DFT results

Task: estimate the DFT-r2SCAN result for the (10-3) surface of Al7ZrTi8N16 in P-1.
Answer: vacuum work function 2.61 eV